Calculated properties

crystal, space group, method, remark, result
Zr₃TaGa₂C₂, "P-3m1, No. 164", OFR2, doubtful: it includes the strain energy of another functional's geometry, heat of formation -0.78 eV atom⁻¹
LaIrFeB₂, "I-4m2, No. 119", MACE-MPA-0 (machine-learned potential), -, volume 14.7 Å3/atom